First-principles data

* 1H-CaAlSi: GGA-PBE lowest optical phonon at the zone centre (negative if imaginary) 100.9 cm⁻¹
* trigonal Mg1 P2 Sn1 [P3m1]: SevenNet-l3i5 (machine-learned potential) lowest optical phonon at the zone centre (negative if imaginary) 80.39 cm⁻¹
* monoclinic Nb7 Zr1 [P2/m]: GFN1-xTB (tight binding) (remark: doubtful: it relaxed to a cell whose proportions differ from the given one's by over 8%) lowest optical phonon at the zone centre (negative if imaginary) 45.56 cm⁻¹
* Ag2GaAlS4 [I-4], +0.8% biaxial strain in the (001) plane: PET-OMAD-S (machine-learned potential) lowest optical phonon at the zone centre (negative if imaginary) 36.32 cm⁻¹
* tetragonal ordered Sc0.6In0.4N [I4/mmm]: GGA-PBE lowest optical phonon at the zone centre (negative if imaginary) 103.2 cm⁻¹
* trigonal ordered Cd0.5Zn0.5Se [P3m1], at 2 GPa: Stillinger-Weber (force field) lowest optical phonon at the zone centre (negative if imaginary) 76.13 cm⁻¹
* cubic As1 Au1 Ca2 [Fm-3m], +3% biaxial strain in the (110) plane, other dimensions held: GGA-PBE lowest optical phonon at the zone centre (negative if imaginary) 46.64 cm⁻¹
* 2H-Si0.5Ge0.5: GGA-PBE lowest optical phonon at the zone centre (negative if imaginary) 71.44 cm⁻¹
* tetragonal ordered Mg0.5Zn0.5O [P4/mmm], -1.5% biaxial strain in the (001) plane: LDA+U lowest optical phonon at the zone centre (negative if imaginary) 197.7 cm⁻¹
* antifluorite Na2S [Fm-3m], +1.6% biaxial strain in the (001) plane, other dimensions held: GGA-PBE lowest optical phonon at the zone centre (negative if imaginary) 174.2 cm⁻¹
* SrPbHf2O6 [I-42m]: SevenNet-l3i5 (machine-learned potential) lowest optical phonon at the zone centre (negative if imaginary) -78.16 cm⁻¹
* L12 trinickel silicide: GGA-PBEsol lowest optical phonon at the zone centre (negative if imaginary) 202.4 cm⁻¹
* BiPb2TaO6 [Fm-3m]: MACE-MPA-0 (machine-learned potential) lowest optical phonon at the zone centre (negative if imaginary) -209.9 cm⁻¹
* Pb3Zr2TiO9 [Pm]: SevenNet-0+D3(BJ) (machine-learned potential) lowest optical phonon at the zone centre (negative if imaginary) -72.66 cm⁻¹
* orthorhombic ordered Sn0.25Si0.75O2 [Immm]: r2SCAN meta-GGA lowest optical phonon at the zone centre (negative if imaginary) -47.83 cm⁻¹
* tetragonal tungsten digermanide [I4/mmm], +0.5% biaxial strain in the (100) plane: CHGNet 0.3.0 (machine-learned potential) lowest optical phonon at the zone centre (negative if imaginary) 72.36 cm⁻¹
* tetragonal N2 Sc1 Ti1 [P4/mmm], at 10 GPa: PET-OMat-S (machine-learned potential) lowest optical phonon at the zone centre (negative if imaginary) 286.9 cm⁻¹
* rhombohedral nickel monoaluminide [R-3m], +0.8% biaxial strain in the (0001) plane: PET-OMat-S (machine-learned potential) lowest optical phonon at the zone centre (negative if imaginary) 194.1 cm⁻¹
* rhombohedral As1 B1 Ga1 P1 [R3m], +0.75% uniaxial strain along [1-100]: r2SCAN+rVV10 lowest optical phonon at the zone centre (negative if imaginary) 98.87 cm⁻¹
* rhombohedral Al4 Cu3 Ni1 [R3]: EAM (force field) lowest optical phonon at the zone centre (negative if imaginary) 67.85 cm⁻¹
* Ruddlesden-Popper strontium orthotitanate [I4/mmm], at 5 GPa: GGA-PBEsol lowest optical phonon at the zone centre (negative if imaginary) 124.6 cm⁻¹
* titanium nitride, +1% uniaxial strain along [111]: PET-OMAD-S (machine-learned potential) lowest optical phonon at the zone centre (negative if imaginary) 529.3 cm⁻¹
* tetragonal Pb4 Se5 Sn1 [I4/mmm]: SevenNet-l3i5 (machine-learned potential) lowest optical phonon at the zone centre (negative if imaginary) -57.45 cm⁻¹
* orthorhombic Al11 In1 [Amm2]: PET-OMat-S (machine-learned potential) lowest optical phonon at the zone centre (negative if imaginary) 36.26 cm⁻¹
* orthorhombic ordered Sn0.5Si0.5O2 [Cmmm], +3.6% shear strain between [100] and [001]: CHGNet 0.3.0 (machine-learned potential) lowest optical phonon at the zone centre (negative if imaginary) 127.7 cm⁻¹
* tetragonal Mg1 Pb1 [P4/mmm], +3.6% biaxial strain in the (001) plane, other dimensions held: DFT-LDA (remark: doubtful) lowest optical phonon at the zone centre (negative if imaginary) 146.7 cm⁻¹
* tetragonal ordered ZnS0.5Se0.5 [P-4m2], -1.5% uniaxial strain along [100]: SevenNet-l3i5 (machine-learned potential) lowest optical phonon at the zone centre (negative if imaginary) 77.73 cm⁻¹
* orthorhombic zirconium silicate [Cmmm]: GGA-PBEsol lowest optical phonon at the zone centre (negative if imaginary) 133.7 cm⁻¹, mean electronic relative permittivity 4.587, long-wavelength refractive index (mean over directions) 2.142; vs measured: ZrSiO4 (zircon): refractive index = 1.923 (at 589 nm, birefringent); ZrSiO4 (zircon, I41/amd): electronic permittivity = 3.84 (at optical frequencies, approximate)
* Sr2HfTiO6 [I4/m]: GGA-PBE lowest optical phonon at the zone centre (negative if imaginary) -36.34 cm⁻¹
* cubic O6 Sn1 Sr1 Ti2 [Fm-3m]: GGA-PBE lowest optical phonon at the zone centre (negative if imaginary) -169.8 cm⁻¹, mean electronic relative permittivity 7.860, long-wavelength refractive index (mean over directions) 2.804, birefringence (extraordinary less ordinary index) 0.000
* wurtzite gallium arsenide [P63mc], +1.2% uniaxial strain along [11-20]: GFN1-xTB (tight binding) lowest optical phonon at the zone centre (negative if imaginary) 47.08 cm⁻¹
* orthorhombic Fe1 Mn2 Pt1 Zn4 [Pmmm]: PET-OMat-S (machine-learned potential) lowest optical phonon at the zone centre (negative if imaginary) 72.45 cm⁻¹